First-principles data

| formula | system | method | instantaneous E$_k$ of Cl in the surface-normal direction at 10.25 fs [eV] | instantaneous E$_k$ of Cl in the surface-normal direction at 22.34 fs [eV] | instantaneous E$_k$ of Cl in the surface-normal direction at 36.59 fs [eV] | instantaneous E$_k$ of Cl in the surface-normal direction at 53.71 fs [eV] | instantaneous E$_k$ of Cl in the surface-normal direction at 73.73 fs [eV] | instantaneous E$_k$ of Cl in the surface-normal direction at 100.05 fs [eV] |
|---|---|---|---|---|---|---|---|---|
| initially clean Ge(100)-p(2×2) (asymmetric dimers) with 12.5 Cl/nm² added | recoil ejection of Cl from the surface, outermost Cl atom with 1 Cl-Ge bond to the surface, 4.793 eV recoil along the outward surface normal, 1.28 nm² cell, 0 K, single trajectory | r2SCAN molecular dynamics | 4.13 | 2.98 | 1.98 | 1.27 | 0.89 | 0.69 |